DFT results

Crystal & Space group & System & Method & Remark & Net spin on the atom (in its Voronoi cell) [electrons] \\
\hline
diamond cubic Si & - & Ti substitutional, charge -1, spin 1/2, about D2d symmetry, nucleus: Si with 4 Si at 2.35 to 2.36 Å, 7.71 Å from the atom with the most spin, mean of 4 alike & DD-PBE0 on HSE06 geometries & sensitive to the k-mesh & -0.001 \\
4H-SiC & - & interstitial Ni atom, 4H polytype, charge +1, spin 1/2, about Cs symmetry, nucleus: Si with 4 C at 1.85 to 1.89 Å, 3.79 Å from the atom with the most spin, mean of 2 alike & PBEsol on HSE06 geometries & - & 0.010 \\
alpha-quartz SiO2 & - & C incorporated on the O sublattice paired with B incorporated on the Si sublattice, charge -1, spin 1, about C1 symmetry, nucleus: Si with 3 O at 1.63 to 1.64 Å and 1 C at 1.78 Å, 1.78 Å from the atom with the most spin & DD-PBE0 on HSE06 geometries & - & 0.084 \\
monoclinic HfO2 & P21/c & Au on Hf's site, charge 0, spin 1/2, about C1 symmetry, nucleus: Hf with 7 O at 2.04 to 2.26 Å, 2.1 Å from the atom with the most spin & r2SCAN on HSE06 geometries & this charge is never the stable one & -0.008 \\